Compound, Functional, Remark, Result, expt.
WSi2/c-BN(001) Schottky junction, r²SCAN with HSE06 band edges, this method failed its lab check, Schottky barrier Φ_n 3.06 eV; Schottky barrier Φ_p 2.72 eV, -
WC on InGaP2(001), r²SCAN with HSE06 band edges, this method failed a lab check: a barrier's change between two contacts on one III–V crystal; this method failed a lab check: a barrier's change between two nitrides or other such compounds on Si or Ge, Schottky barrier Φ_n 0.61 eV; Schottky barrier Φ_p 1.13 eV, -
Se(10-10) covered by Zr3O(0001), r²SCAN+rVV10 with HSE06 band edges, this method failed a lab check: a barrier's change between two metals on one substrate, Schottky barrier Φ_n 1.06 eV; Schottky barrier Φ_p 0.52 eV, -
TaB2 on InAlAs2(001), r²SCAN with HSE06 band edges, this method failed a lab check: a barrier's change between two contacts on one III–V crystal; this method failed a lab check: a barrier's change between two nitrides or other such compounds on Si or Ge, Schottky barrier Φ_n 0.51 eV; Schottky barrier Φ_p 0.85 eV, -
K/F-terminated diamond(110) Schottky junction, r²SCAN with HSE06 band edges, this method failed its lab check, Schottky barrier Φ_n 0.48 eV; Schottky barrier Φ_p 4.82 eV, -
Ti(10-10) contact to 1L-InSe, r²SCAN+rVV10 with HSE06 band edges, "the sheet didn't stay whole; this method failed a lab check: a barrier's change between two contacts, against spectra", Schottky barrier Φ_n 0.926 eV; Schottky barrier Φ_p 1.486 eV, -
LaH2/Si(111) Schottky junction, r²SCAN with HSE06 band edges, this method failed its lab check, Schottky barrier Φ_n 0.25 eV; Schottky barrier Φ_p 0.87 eV, -
Pm-3m ZrRh3(100) on I-42m Cu2ZnGeSe4(001), r²SCAN+rVV10 with HSE06 band edges, this method failed a lab check: a barrier's change between two metals on one substrate, Schottky barrier Φ_n 0.34 eV; Schottky barrier Φ_p 0.45 eV, -
Ca3WO6(010) covered by Pt(110), r²SCAN+rVV10 with HSE06 band edges, this method failed a lab check: a barrier's change between two metals on one substrate, Schottky barrier Φ_n 1.66 eV; Schottky barrier Φ_p 2.96 eV, -
BaNiO3(11-20) covered by Nb(110), r²SCAN+rVV10 with HSE06 band edges, this method failed a lab check: a barrier's change between two metals on one substrate, Schottky barrier Φ_n 0.39 eV; Schottky barrier Φ_p 2.81 eV, -
film of Au(111) on BaF2(110), r²SCAN+rVV10 with HSE06 band edges, -, Schottky barrier Φ_n 5.01 eV, -
V2B3/O-terminated diamond(110) Schottky junction, r²SCAN with HSE06 band edges, this method failed its lab check, Schottky barrier Φ_n 3.34 eV; Schottky barrier Φ_p 1.96 eV, -
Sb on GaAs(001), r²SCAN with HSE06 band edges, this method failed a lab check: a barrier's change between two contacts on one III–V crystal; this method failed a lab check: a barrier's change between two nitrides or other such compounds on Si or Ge, Schottky barrier Φ_n 0.73 eV; Schottky barrier Φ_p 0.50 eV, "Sb on GaAs: Schottky barrier for electrons 0.86 eV (300 K, n-type, highest reported value), Schottky barrier for holes 0.49 eV (p-type, 0.8 ML Ga interlayer)"
amorphous Hf0.8Si0.2O2–GaN interface, r²SCAN with hybrid band edges, a learned potential made the glass; this method failed a lab check: barrier for electrons, electron tunneling barrier 2.253 eV, -
Ni(111) contact to 1L-WSSe (Se side down), r²SCAN+rVV10 with HSE06 band edges, "this method failed a lab check: a barrier's change between two contacts, against spectra", Schottky barrier Φ_n 0.905 eV; Schottky barrier Φ_p 1.025 eV, -
HfB2/CdTe(110) Schottky junction, r²SCAN with HSE06 band edges, this method failed a lab check: a barrier's change between two contacts on one III–V crystal; this method failed a lab check: a barrier's change between two nitrides or other such compounds on Si or Ge, Schottky barrier Φ_n -0.16 eV; Schottky barrier Φ_p 1.40 eV, -